Calculated properties

* Y4PtAl3 (Pmm2), -4.5% biaxial strain in the (010) plane: r2SCAN density of states N(E) averaged over approximately EF ± 0.2 eV 0.739 states/eV per atom, strain energy 40.11 meV/atom, average in-plane stress (tensile positive) -6.328 GPa
* Co2Ge (Pnma), spins ferromagnetic: PBEsol mean atomic volume 11.1 Å³/atom
* AuAl2S3I (Cm, No. 8): vdW-DF-C09 (remark: doubtful: it includes the strain energy of another functional's geometry) ΔEf -0.86 eV per atom
* CI3F3Si (C2/m, No. 12), P = 1.5 GPa: HSE06+D3 mean atomic volume 25.7 Å³/atom
* MgTaPdAu (P4mm, No. 99): LDA density of states N(E) averaged over approximately EF ± 0.2 eV 0.613 states/eV per atom, Fermi-surface average of vF 5.226 10⁵ m/s
* Sr (Im-3m, No. 229): vdW-DF2 density of states N(E) averaged over approximately EF ± 0.2 eV 0.813 states/eV per atom, Fermi-surface average of vF 3.639 10⁵ m/s, GH 11.81 GPa, Young's modulus (Voigt–Reuss–Hill average) 28.84 GPa, elastic constant C11 26.07 GPa, elastic constant C12 12.77 GPa; vs measured: Sr (Fm-3m): shear modulus 6.08 GPa, Young's modulus 15.69 GPa (polycrystal, 298 K)
* LaMnSbO6 (P312, No. 149), P = 9 GPa: HISS electron effective mass 1.85 m0
* GaP5 (C2/c, No. 15), P = 6 GPa: HSE06+D3(BJ) calculated Eg 0.00 eV
* YCrNi6 (P4/mmm, No. 123): PBEsol B0 172 GPa
* Sr2CdGeN (P21/m), -2% biaxial strain in the (001) plane: r2SCAN+D3(BJ) (remark: doubtful) strain energy 6.776 meV/atom
* CaCrF6 (R-3, No. 148): r2SCAN+rVV10 maximum local spin moment 1.722 Bohr magnetons
* TiNbGa2As2 (P4mm, No. 99): r2SCAN ΔEf -0.52 eV per atom